Simulation summary

ZnSb₂ (#61) / DFT-r2SCAN / G-modulus: 24 GPa / E: 62 GPa
Cs₅SnBi₂P (#62) / r²SCAN+rVV10 / G-modulus: 6 GPa / E: 15 GPa
Ba₂MoO₅ (#108) / DFT-r2SCAN / G-modulus: 23 GPa / E: 60 GPa
Fe5SiB2 (I4/mcm) / DFT-r2SCAN / G-modulus: 127 GPa / E: 316 GPa
3R-CuScO₂ / r²SCAN+U / G-modulus: 47 GPa / E: 128 GPa
CaSi(BO₃)₂ (#148) / DFT-r2SCAN / G-modulus: 84 GPa / E: 212 GPa
Rb2AgI (P4/mmm) / r²SCAN+rVV10 / G-modulus: 5 GPa / E: 13 GPa
RhTiTaO6 (P42nm) / r²SCAN+U / G-modulus: 95 GPa / E: 253 GPa
HgFe₂O₄ (#227) / r²SCAN+U / G-modulus: 44 GPa / E: 121 GPa
ZnCoFeO₄ (#74) / r²SCAN+U / G-modulus: 54 GPa / E: 148 GPa
K₄Ba₃Bi₇O₂₁ (#146) / r²SCAN+rVV10 / G-modulus: 79 GPa / E: 197 GPa
SrMo₂O₇ (#14) / DFT-r2SCAN / G-modulus: 7 GPa / E: 16 GPa
FePt₃Be₂ (#123) / DFT-r2SCAN / G-modulus: 109 GPa / E: 280 GPa
CrB-type NiB / DFT-r2SCAN / G-modulus: 121 GPa / E: 318 GPa
InAlTe₂ICl (#156) / r²SCAN+rVV10 / G-modulus: 10 GPa / E: 27 GPa
NbIr₂B₂ (#44) / DFT-r2SCAN / G-modulus: 138 GPa / E: 360 GPa